With r2SCAN, we obtain for the (001) surface of SrCu2In5 [C2/m] (4.0 Å film) a density of states within about 0.2 eV of the Fermi energy of 0.855 states/eV per atom.
With LDA, we obtain for the (10-10) facet of Fe3La2 [P-3m1, #164] (10.5 Å thick layer) a density of states within about 0.2 eV of the Fermi energy of 1.159 states/eV per atom, a degree of spin polarisation around EF of 6.52 % and a highest spin magnetic moment among all atomic sites of 1.683 μ_B.
With r2SCAN+SOC, we obtain for ThSe [Pm-3m] a density of states within about 0.2 eV of the Fermi energy of 0.409 states/eV per atom and an average Fermi velocity of 6.630 10⁵ m/s.
With PBEsol, we obtain for a film with its surfaces parallel to the (110) planes of Ag5Mg4Zn (thickness ≈ 9 Å) (remark: doubtful) a density of states within about 0.2 eV of the Fermi energy of 0.373 states/eV per atom.
Calculations on the (001) surface of Zr4NbC4 [I4/m] (4.7 Å film) with r2SCAN yield a density of states within about 0.2 eV of the Fermi energy of 0.543 states/eV per atom.
With HSE06, we obtain for the (110) facet of Cu4PdZn5 [P4/mmm, #123] (4.2 Å thick layer) (remark: doubtful) a density of states within about 0.2 eV of the Fermi energy of 0.305 states/eV per atom.
Calculations on the (11-20) surface of ZrMo2SiC4 [P3m1] (6.8 Å film) with AM05 yield a density of states within about 0.2 eV of the Fermi energy of 0.430 states/eV per atom.
Calculations on the (101) facet of HfMo4Ta5 [P4/mmm, #123] (9.5 Å thick layer) with HSE06 yield a density of states within about 0.2 eV of the Fermi energy of 0.758 states/eV per atom.
Calculations on HfNbS6Sn [P312, #149] with rev-vdW-DF2 yield a density of states within about 0.2 eV of the Fermi energy of 0.257 states/eV per atom.
As measured, MnS2 (pyrite, Pa-3) has an ordered moment of 5 μB (for Mn). Calculations on manganese disulfide [P63mc, #186] with rev-vdW-DF2 yield a density of states within about 0.2 eV of the Fermi energy of 0.501 states/eV per atom, a degree of spin polarisation around EF of -12.75 % and a highest spin magnetic moment among all atomic sites of 2.745 μ_B.
With rVV10, we obtain for a film with its surfaces parallel to the (0001) planes of PdRh (film thickness ca. 9 Å, {0001} surface in the underlying hexagonal setting, Li substitution at the outermost Pd positions) a density of states within about 0.2 eV of the Fermi energy of 1.085 states/eV per atom.
With r2SCAN+rVV10, we obtain for Cu2LaNi [R3m, #160] a density of states within about 0.2 eV of the Fermi energy of 0.499 states/eV per atom and an average Fermi velocity of 3.859 10⁵ m/s.